DFT results

Sn11Si (C2) by BEEF-vdW (remark: doubtful: it includes the strain energy of another functional's geometry) → enthalpy of mixing ΔH_mix with respect to pure P43212 silicon and P43212 tin 37.89 meV/atom